Calculated properties

P(ads) on the Ru (10-11) facet, 1.5 P atoms/nm², most stable site / rev-vdW-DF2 / Δz of P from the topmost clean-surface atoms (positive outward) 1.24 Å / minimum P–Ru interatomic distance 2.35 Å / P Bader charge -0.16 e